crystal & symmetry & system & functional & remark & result \\
\hline
AuGaTe2 & I-42d, No. 122 & - & GGA-PBEsol & - & E_form -0.18 eV per atom \\
Heusler NbRu2Al & - & Co at the Ru position, substitution level 1/16 & r²SCAN & - & substitutional energy 1.28 eV \\
Pt4Ag(1 0 0) surface & I4/m, No. 87 & 9.4 Å thin film & HISS+SOC & - & WF 5.25 eV \\
TaNb2W5 & I4/mmm, No. 139 & neutral W monovacancy (next to 4 Nb, 2 Ta and 2 W), 32-atom supercell, referenced to the pure elements & HSE & doubtful: it includes the strain energy of another functional's geometry & ΔEf 3.90 eV \\